Simulation summary

formula; space group; method; largest atomic spin magnetic moment [μB]
OsTlBr6; R-3m; optB88-vdW; 1.615